Computed values

According to HSE06 (relaxed in HSE06), the molecular O₂ interstitial defect in amorphous InZnO (In/Zn = 1/2) (mean over sites beside voids, Fermi level at the conduction band minimum, against O2 gas) (remark: a learned potential made the glass; not checked against measurements, and a related check on crystals missed; without dispersion) has a formation energy (charge 0) of 1.48 eV.
At the r2SCAN+rVV10 level, an N atom (bonded to 2 C and Zr; one of 2 alike) of intact adsorbed Zr(NMe2)4 on dried amorphous SiO2, with strained, exposed Si and 1.4 free OH per nm² (coverage 0.69 per nm²) (remark: one small patch, and a learned potential made the glass; the surface is metastable, as it has a lower form) shows a bond length N-C of 1.45 Å, a bond length N-Zr of 2.03 Å and a height above the adsorbate-free surface's top heavy atom of 2.3 Å.
At the optB88-vdW//rev-vdW-DF2 level, MoO2Br adsorbed on Si-terminated Mo3Si(110) precovered with 11.8 O per nm² (1.35 nm² cell) (remark: the same calculation in rev-vdW-DF2 missed its lab check on clean surfaces; the surface itself rearranges; the layer rearranges into a higher form than its reference, and a lower one may exist; the layer has a lower arrangement that the search missed; the clean surface was searched harder than the layer) shows a change in adsorption energy from the clean surface (positive if weaker) of 0.48 eV.
At the PBEsol on rescaled r2SCAN geometries level, cleavage on the (111) plane of niobium carbide (NbC) (space group Fm-3m, No. 225) (cut between atomic planes 1.29 Å apart, with C outermost on one side and Nb on the other) (remark: not checked against measurements; may be of another magnetic state; may depend on the slab's thickness) shows a relaxed work of separation (both faces together, in the 1×1 cell) of 8.94 J/m².